| Formula | Symmetry | Case | Theory | Remark | Surface energy γ [J m-2] |
|---|---|---|---|---|---|
| lanthanum gold arsenide (LaAuAs) | P63/mmc, No. 194 | (11-20) facet, d_slab = 6.6 Å | vdW-DF | doubtful: it includes the strain energy of another functional's geometry | 0.69 |
| intermetallic TaPd(1 1 0) surface | P4/mmm, No. 123 | d_slab = 5.9 Å | HISS | doubtful: it includes the strain energy of another functional's geometry | 2.50 |
| IrSiTe | P21/c | (010) surface, 12.5 Å film | PET-OMat-S (machine-learned potential) | - | 1.30 |
| intermetallic ScTi2Ru3(1 1 0) surface | P4/mmm, No. 123 | d_slab = 8.7 Å | mBEEF | doubtful: it includes the strain energy of another functional's geometry | 2.51 |
| In2Al2N3P(11-20) surface | P3m1, No. 156 | d_slab = 8.5 Å | DFT-PBEsol | - | 0.50 |
| barium gold silver germanide (BaAuAgGe2) | I-4m2, No. 119 | (1 0 0) facet, d_slab = 6.9 Å | hybrid DFT (HSE06) | doubtful: it includes the strain energy of another functional's geometry | 0.77 |
| KBrF6(11-20) surface | R-3m, No. 166 | d_slab = 11.5 Å | DFT-PBEsol | - | 0.05 |
| Fe2Co4CGe2(1 0 1) surface | I4/mmm, No. 139 | d_slab = 4.1 Å | DFT-PBEsol | - | 2.00 |
| CsZnInP2 | C2/m | (010) surface, 6.2 Å film | DFT (r2SCAN) | - | 0.53 |
| intermetallic Ca2Rh(1 1 1) surface | Fm-3m, No. 225 | d_slab = 7.9 Å | MS0 | doubtful: it includes the strain energy of another functional's geometry | 0.54 |
| technetium phosphide (TcP3) | Pnma, No. 62 | (0 1 0) facet, d_slab = 7.7 Å | rVV10 | doubtful: it includes the strain energy of another functional's geometry | 1.63 |
| ordered Ta0.6Nb0.4W(1 1 0) surface | P2/m, No. 10 | d_slab = 4.7 Å | optPBE-vdW | doubtful: it includes the strain energy of another functional's geometry | 3.15 |
| Ir(3 1 1) surface | - | d_slab = 10.4 Å | r2SCAN+SOC | doubtful: it includes the strain energy of another functional's geometry | 3.09 |
| La2ScTe2S2 | I4/mmm | (100) surface, 9.5 Å film | DFT (LDA) | doubtful: it includes the strain energy of another functional's geometry | 0.62 |
| intermetallic V7W6(10-11) surface | R-3m, No. 166 | d_slab = 12.6 Å | SG4 | doubtful: it includes the strain energy of another functional's geometry | 3.35 |
| thorium zirconium titanium oxide (ThZrTiO6) | Cm, No. 8 | (0 1 0) facet, d_slab = 3.9 Å | hybrid DFT (HSE06) | - | 0.84 |